| Crystal | Symmetry | Method | Mean linear thermal expansion at 300 K by a learned potential [10⁻⁶/K] | Mean Grüneisen parameter at 300 K by a learned potential | Thermal pressure coefficient at 300 K by a learned potential [MPa/K] | Thermal expansion along a at 300 K by a learned potential [10⁻⁶/K] | Thermal expansion along b at 300 K by a learned potential [10⁻⁶/K] | Thermal expansion along c at 300 K by a learned potential [10⁻⁶/K] |
|---|---|---|---|---|---|---|---|---|
| Tb3HgTl2 | P4/mmm | a learned potential, quasi-harmonic to first order, on a structure that the potential relaxed and DFT didn't | 14.2 | 1.86 | 2.95 | 32.4 | 32.4 | -22.3 |